Simulation summary

Within HSE06, In8Pd3PtZr4 in #139 (remark: doubtful: it includes the strain energy of another functional's geometry) is found to have an excess enthalpy over a mechanical mixture of P4/mmm ZrPdIn2 and P4/mmm ZrPtIn2 of -3.028 meV per atom.
The (100) surface of ZrAl2Si in I4/mmm (5.7 Å film) was studied in PET-OMat-S (machine-learned potential), where its surface energy per unit area equals 1.58 J m⁻².
Within OFR2, SnGe7 in C2/m is found to have an electronic density of states near the Fermi level (within about 0.4 eV) of 0.045 states/eV per atom.
Mg2Pt3Ta in #123 was studied in HSE06, where its calculated electronic band gap equals 0.00 eV.
AgTa in #221 was studied in r²SCAN, where its ρ_calc equals 13.61 g/cm3, its average nearest-neighbor distance ⟨dNN⟩ equals 2.839 angstrom, its mean nearest-neighbour (NN) distance of tantalum for a coordination number of 8 equals 2.839 angstrom and its mean nearest-neighbour (NN) distance of silver for a coordination number of 8 equals 2.839 angstrom.
ScTe4Tl2Y in #10 was studied in r²SCAN, where its length of lattice vector a equals 7.555 angstrom, its lattice parameter b equals 4.361 angstrom and its lattice parameter c equals 8.508 angstrom.
Au substituting for Pt (site 1 of 5) in NbPt12Zn3 in P4/mmm (1 in 24) was studied in PBEsol, where its substitution energy E_sub equals 0.97 eV.
Within LDA, a 2D sheet of germanium(II) iodide (GeI2) in #166 (3 layers) is found to have an EA of 4.10 eV.
Within vdW-DF2, neutral antisite silver on the gallium sublattice (AgGa) in AgGaSc2 in #123 (32-atom cell) is found to have an electronic density of states near the Fermi level (within about 0.4 eV) of 0.904 states/eV per atom.
Experimentally, Y2O3 (Ia-3) has an electron affinity of 1.84 eV. The (001) surface plane of monoclinic yttrium sesquioxide (14.0 Å film) was studied in PBEsol, where its EA equals 1.50 eV.
Within PBEsol, a film with its surfaces parallel to the (100) planes of HfMgZn (about 8 Å thick, with In for the outermost Mg) is found to have a workfunction of 4.13 eV.
Within HSE06, a neutral nitrogen vacancy (VN) in AlNTaTi in #187 (32-atom cell) is found to have an electronic density of states near the Fermi level (within about 0.4 eV) of 0.316 states/eV per atom.